First-principles data

compound & symmetry & theory & result \\
\hline
orthorhombic Sc$_6$IrPt$_5$ intermetallic & Cmmm & r2SCAN & DOS at E$_F$ with SOC 0.52 per eV per atom; cohesive energy with SOC 5.92 eV per atom \\
orthorhombic tantalum molybdenum beryllium boride (TaMo$_3$BeB$_3$) & Amm2 & r2SCAN & DOS at E$_F$ with SOC 0.41 per eV per atom \\
trigonal nickel iridium antimonide (Ni$_2$IrSb$_6$) & P-31m & r2SCAN & DOS at E$_F$ with SOC 0.29 per eV per atom \\
orthorhombic rubidium gadolinium silver telluride (RbGdAgTe$_3$) & Cmcm & r2SCAN+rVV10 & DOS at E$_F$ with SOC 0.62 per eV per atom \\
tetragonal WCr$_8$ intermetallic & I4/mmm & r2SCAN & DOS at E$_F$ with SOC 0.16 per eV per atom; cohesive energy with SOC 3.87 eV per atom \\
LiAuSb & F-43m & r2SCAN & DOS at E$_F$ with SOC 0.40 per eV per atom \\
cubic InGa$_2$Sn$_3$ intermetallic & Pn-3m & r2SCAN & DOS at E$_F$ with SOC 0.49 per eV per atom \\
trigonal RhIr$_2$ intermetallic & P-3m1 & r2SCAN & DOS at E$_F$ with SOC 0.95 per eV per atom; cohesive energy with SOC 6.04 eV per atom \\